SiGe in R3m, +1% biaxial strain in the (11-20) plane
functional: PBE
remark: doubtful
CBM effective mass: 0.28 mₑ

MnNi4Co5 in P3m1, uniaxial [1-100] strain of +1.5%
functional: PBEsol
lattice parameter a: 2.475 Å
cell parameter along the c axis: 19.80 Å
mass density: 9.334 g cm⁻³
mean nearest-neighbour distance: 2.420 Å
shortest Co–neighbor distance in the first coordination shell: 2.370 Å
longest center-to-vertex distance in the Co coordination polyhedron: 2.475 Å

Sc3AlN4 in Cmmm
functional: LDA
lattice parameter a: 6.116 Å
b-axis length: 8.717 Å
cell parameter along the c axis: 3.070 Å
mass density: 4.422 g cm⁻³
mean nearest-neighbour distance: 2.147 Å

Ti2TaMoSe8 in Pmm2, +2.4% biaxial strain in the (010) plane
functional: rev-vdW-DF2
volume per atom: 22.3 Å³ per atom

6H-SiC in P6_3mc, (0001) biaxial strain, ε = -1.6%
functional: mBJ
CBM effective mass: 0.63 mₑ
experiment: unstrained SiC (6H, P63mc): electron mass 0.69 m_e

LiGaSSe in P3m1, (0001) biaxial strain, ε = +1%
functional: LDA
average DOS within approximately ±0.2 eV of the Fermi level: 0.193 states/eV per atom
strain energy Es: 0.944 meV per atom
mean biaxial stress (tension positive): 0.755 GPa

Bi2RuAlO6 in Fm-3m
functional: PBEsol
lattice parameter a: 7.690 Å
mass density: 9.377 g cm⁻³
mean nearest-neighbour distance: 2.057 Å
shortest O–neighbor distance in the first coordination shell: 1.880 Å
longest center-to-vertex distance in the O coordination polyhedron: 1.965 Å

BiSmCuO4 in I4mm, uniaxial [100] strain of +0.8%
functional: PBE
average DOS within approximately ±0.2 eV of the Fermi level: 0.731 states/eV per atom
spin polarisation of the electronic states near the Fermi level: 86.54 %
maximum local spin moment: 4.947 μB
strain energy Es: 0.336 meV per atom
uniaxial stress σ (positive in tension): 1.054 GPa

Ba2CrVO6 in Fm-3m
functional: PBE+U
formation energy from the elements: -2.79 eV/atom

VTaGe4 in Pmc21, +2% uniaxial strain along [001], other dimensions held
functional: PBE
average DOS within approximately ±0.4 eV of the Fermi level: 0.582 states/eV per atom

2H-CuInO2
functional: PBEsol+U
calculated lowest direct band-gap energy E_dir: 1.306 eV

CuAu-ordered AlGaAs2 in P-4m2
functional: GFN1-xTB (tight binding)
volume per atom: 22.8 Å³ per atom